Computed values

Crystal & Space group & Method & Result \\
\hline
Ca3YMn3O3(BO3)4 & Pm & r2SCAN+U & mass density 3.80 g/cc; decomposition energy (negative if stable) 17 meV atom⁻¹ \\
Ca3MoO6 (calcium molybdenum oxide) & P21/c & r²SCAN & mass density 4.06 g/cc; decomposition energy (negative if stable) 8 meV atom⁻¹; cohesive energy (E_coh) 5.83 eV atom⁻¹ \\
Sr2La2MgTi3O12 & P1 & r²SCAN & mass density 5.60 g/cc; decomposition energy (negative if stable) 16 meV atom⁻¹; cohesive energy (E_coh) 6.55 eV atom⁻¹ \\
intermetallic SrPtIn & Pnma & r²SCAN & mass density 8.98 g/cc; decomposition energy (negative if stable) -16 meV atom⁻¹; cohesive energy (E_coh) 4.17 eV atom⁻¹; DOS at E_F 0.48 per eV per atom \\
Sm6OsO12 (samarium osmium oxide) & R-3 & r²SCAN & mass density 7.72 g/cc; decomposition energy (negative if stable) -3 meV atom⁻¹ \\
Sr2Ti6O13 (strontium titanium oxide) & C2/m & r²SCAN & mass density 4.33 g/cc; decomposition energy (negative if stable) 8 meV atom⁻¹; cohesive energy (E_coh) 6.62 eV atom⁻¹ \\
Cu2CoSiO5 & P21 & r2SCAN+U & mass density 4.92 g/cc; decomposition energy (negative if stable) 167 meV atom⁻¹ \\
Cu2NiTeO6 & Ibca & r2SCAN+U & mass density 6.24 g/cc; decomposition energy (negative if stable) 12 meV atom⁻¹ \\
RbNi4As3 (rubidium nickel arsenide) & P4/mmm & r2SCAN+rVV10 & mass density 6.39 g/cc; decomposition energy (negative if stable) 33 meV atom⁻¹; cohesive energy (E_coh) 4.06 eV atom⁻¹; DOS at E_F 0.61 per eV per atom \\
intermetallic NbPd5Ag2 & I4/mmm & r²SCAN & mass density 11.13 g/cc; decomposition energy (negative if stable) 1 meV atom⁻¹; cohesive energy (E_coh) 4.36 eV atom⁻¹; DOS at E_F 0.33 per eV per atom \\
Pt2Ge (platinum germanide) & I4/mmm & r²SCAN & mass density 15.41 g/cc; decomposition energy (negative if stable) -34 meV atom⁻¹; cohesive energy (E_coh) 5.49 eV atom⁻¹; DOS at E_F 0.25 per eV per atom \\
intermetallic LiPdBi2 & P-3m1 & r²SCAN & mass density 9.45 g/cc; decomposition energy (negative if stable) 7 meV atom⁻¹; cohesive energy (E_coh) 2.92 eV atom⁻¹; DOS at E_F 0.32 per eV per atom \\